DFT results

According to r²SCAN, a Ga atom (bonded to 4 O; 3.99 Å from the defect) at an O vacancy (charge 0; the missing O was bonded to 1 In, 1 Ga and 1 Zn; nearest metals Ga at 1.5 Å, In at 1.9 Å, Zn at 3.0 Å, Zn at 3.4 Å and Zn at 3.7 Å) in low-density amorphous InGaZnO<sub>4</sub> (5.24 g/cm³) (remark: such values missed their lab check; a learned potential made the glass; the sign means little, as η is near 1) has a quadrupole coupling C_Q of ⁷¹Ga of -17.8 MHz and a field-gradient asymmetry η of 0.97.